DFT results

Sn<sub>3</sub>Sr<sub>2</sub>BaO<sub>9</sub> [P-3m1] by PBEsol (remark: doubtful) -> harmonic average of the effective mass of holes over crystal directions 0.984 m_0
InAlO3 [R3m] by MACE-MPA-0 (machine-learned potential) -> bulk elastic modulus 178 GPa
NiPtIr<sub>2</sub> [Pmmm] by PET-OMat-S (machine-learned potential) -> bulk elastic modulus 278 GPa
VCaNaF<sub>6</sub> [P-31c] by r2SCAN -> net magnetization 0.22 μB per atom
Sn<sub>2</sub>GeTe<sub>3</sub> [P-3m1], [1-100] axis strained uniaxially by +1.6% by PBE -> cell volume per atom 30.9 Å^3/atom
Mn<sub>2</sub>CrTe<sub>3</sub> [C2/m] by PBEsol -> net magnetization 0.11 μB per atom
SnGeSeTe [Pm] by r²SCAN+rVV10 -> d<sub>min</sub>(Ge–first shell) 2.528 angstrom, largest Ge–ligand distance in the first coordination shell 2.767 angstrom
Li3Cd [Fm-3m], +0.75% uniaxial strain along [111] by PET-OMAD-S (machine-learned potential) -> strain energy per atom 0.128 meV per atom, uniaxial stress (tension positive) 0.321 GPa